magnesium scandium selenide spinel | DFT (r2SCAN) | mass density 4.10 g cm⁻³ | ΔE vs. competing phases -6 meV atom⁻¹ | atomisation energy per atom 4.67 eV/atom
Co-Ni-Pt compound Co2Ni2Pt5 (space group C2/m, #12) | DFT (r2SCAN) | mass density 16.45 g cm⁻³ | ΔE vs. competing phases 36 meV atom⁻¹ | atomisation energy per atom 5.35 eV/atom | DOS at the Fermi level 0.78 per eV per atom
zinc hafnium nitride (ZnHfN2) (space group P3m1, #156) | DFT (r2SCAN) | mass density 9.37 g cm⁻³ | ΔE vs. competing phases -69 meV atom⁻¹ | atomisation energy per atom 5.53 eV/atom
Ce-Co-Ga compound CeCoGa (space group C2/m, #12) | DFT (PBEsol) | mass density 8.47 g cm⁻³ | ΔE vs. competing phases -118 meV atom⁻¹ | DOS at the Fermi level 0.83 per eV per atom
titanium gold carbide (Ti4Au5C3) (space group P6_3/mmc, #194) | DFT (r2SCAN) | mass density 11.98 g cm⁻³ | ΔE vs. competing phases 3 meV atom⁻¹ | atomisation energy per atom 5.51 eV/atom | DOS at the Fermi level 0.29 per eV per atom
Mn-Co compound MnCo3 (space group Fm-3m, #225) | DFT (r2SCAN) | mass density 8.36 g cm⁻³ | ΔE vs. competing phases 18 meV atom⁻¹ | atomisation energy per atom 4.45 eV/atom | DOS at the Fermi level 0.65 per eV per atom
magnesium zinc phosphide (MgZnP4) (space group P2_1/c, #14) | DFT (r2SCAN) | mass density 2.78 g cm⁻³ | ΔE vs. competing phases 27 meV atom⁻¹ | atomisation energy per atom 3.20 eV/atom
Ca2Bi2Mg2O9 (space group P-3c1) | DFT (PBEsol) | mass density 5.85 g cm⁻³ | ΔE vs. competing phases 23 meV atom⁻¹
LaCu2AlSe4 (space group P3121) | DFT (r2SCAN) | mass density 5.44 g cm⁻³ | ΔE vs. competing phases 50 meV atom⁻¹ | atomisation energy per atom 4.28 eV/atom
actinium ruthenium germanide (AcRu2Ge2) (space group I4/mmm, #139) | DFT (r2SCAN) | mass density 9.64 g cm⁻³ | atomisation energy per atom 5.48 eV/atom | DOS at the Fermi level 0.326 per eV per atom
Zr20SnSb12N3 (space group P-31m, #162) | DFT (r2SCAN) | mass density 7.68 g cm⁻³ | ΔE vs. competing phases 56 meV atom⁻¹ | atomisation energy per atom 5.45 eV/atom | DOS at the Fermi level 0.54 per eV per atom
sodium palladium silicide (NaPd3Si2) (space group P6/mmm, #191) | DFT (r2SCAN) | mass density 6.58 g cm⁻³ | ΔE vs. competing phases 98 meV atom⁻¹ | atomisation energy per atom 4.32 eV/atom | DOS at the Fermi level 0.44 per eV per atom [observed: NaPd3Si2 (orthorhombic, Imm2): density = 6.68 g/cm³ (directly measured, not X-ray density)]
Rb4Ir4Pt4Ge3SiAs4 (space group C2, #5) | DFT (r2SCAN) | mass density 8.75 g cm⁻³ | ΔE vs. competing phases 68 meV atom⁻¹ | atomisation energy per atom 4.59 eV/atom | DOS at the Fermi level 0.27 per eV per atom
BaCa4Si2N6 (space group C2/c, #15) | DFT (r2SCAN) | mass density 3.69 g cm⁻³ | ΔE vs. competing phases 37 meV atom⁻¹ | atomisation energy per atom 5.00 eV/atom
tungsten nitride (W31N48) (space group Amm2, #38) | DFT (r2SCAN) | mass density 12.26 g cm⁻³ | ΔE vs. competing phases 57 meV atom⁻¹ | atomisation energy per atom 6.53 eV/atom | DOS at the Fermi level 0.12 per eV per atom
Ca5Cu2Ga2As4S2 (space group P6_3mc, #186) | r2SCAN+rVV10 | mass density 4.25 g cm⁻³ | ΔE vs. competing phases 10 meV atom⁻¹ | atomisation energy per atom 4.21 eV/atom
Ti9Ni7Ge8 (space group Pm) | DFT (r2SCAN) | mass density 7.00 g cm⁻³ | ΔE vs. competing phases 88 meV atom⁻¹ | atomisation energy per atom 5.06 eV/atom | DOS at the Fermi level 0.46 per eV per atom
Li2Zn11Ni9Mn2O24 (space group P-3m1, #164) | r2SCAN+U | mass density 6.42 g cm⁻³ | ΔE vs. competing phases 76 meV atom⁻¹
SnS (tin monosulfide) (space group I-4, #82) | r2SCAN+rVV10 | mass density 4.48 g cm⁻³ | ΔE vs. competing phases 133 meV atom⁻¹ | atomisation energy per atom 3.66 eV/atom [observed: SnS (Pnma): cohesive energy = 682 kJ/mol (heats of formation); SnS (orthorhombic, Pnma): density = 5.08 g/cm³]
Ca-Y-Al compound CaY3Al8 (space group R3m, #160) | DFT (r2SCAN) | mass density 3.55 g cm⁻³ | ΔE vs. competing phases 10 meV atom⁻¹ | atomisation energy per atom 4.12 eV/atom | DOS at the Fermi level 0.65 per eV per atom
Cs2K2ZnIn2As4 (space group Pccm, #49) | DFT (r2SCAN) | mass density 4.30 g cm⁻³ | ΔE vs. competing phases 39 meV atom⁻¹ | atomisation energy per atom 2.46 eV/atom
Co-Zn compound CoZn3 (space group P6_3/mmc, #194) | r2SCAN+rVV10 | mass density 8.39 g cm⁻³ | ΔE vs. competing phases 56 meV atom⁻¹ | atomisation energy per atom 2.52 eV/atom | DOS at the Fermi level 0.41 per eV per atom
In8Ga6AlMoF32 (space group P-1, #2) | DFT (r2SCAN) | mass density 4.65 g cm⁻³ | ΔE vs. competing phases 41 meV atom⁻¹ | atomisation energy per atom 4.13 eV/atom
Ge2SeS (space group R3m, #160) | r2SCAN+rVV10 | mass density 4.90 g cm⁻³ | ΔE vs. competing phases 81 meV atom⁻¹ | atomisation energy per atom 3.66 eV/atom